r²SCAN+rVV10 gives Rh(100) slab, initially bare, with I surface coverage of 13.9 atoms per square nanometre (lateral cell area of 1.15 nm²) (remark: a rebuilt layer, which a real surface needn't reach; from a provisional projection; its electronic state is in doubt; r2SCAN+rVV10's magnetism here may be an artefact) an avg. ICOHP (Rh–Rh back bonds, intact), before modification, surface Rh binding 2 added I of -1.32 eV and a final-state average ICOHP of the unbroken back bonds to Rh of surface Rh atoms having 2 added I neighbours of -1.23 eV.